B-substituted InP (F-43m, In-site dopant fraction 6.25%, dopant concentration 1.2×10²¹ cm⁻³), periodic array of neutral dopants, at the undoped r2SCAN+rVV10 lattice, no spin-orbit coupling by r2SCAN meta-GGA (remark: not checked against measurements) → shift of the valence band edge on doping (aligned at the host's cores) -0.005 eV, spectral weight kept by the valence band edge 90 %, share of the valence band edge on B 0.6 %, shift of the conduction band edge on doping (aligned at the host's cores) -0.234 eV, spectral weight kept by the conduction band edge 92 %, share of the conduction band edge on B 3.4 %
ZrSi2 (space group Cmcm, orthorhombic), diffusion of interstitial B, at rest B takes a site of Si and pushes that atom out by r2SCAN meta-GGA (remark: not checked against measurements; an unconverged hop may be higher) → migration barrier for diffusion within the (010) plane (without zero-point energy) 1.21 eV, migration barrier for diffusion within the (010) plane (with zero-point energy) 1.19 eV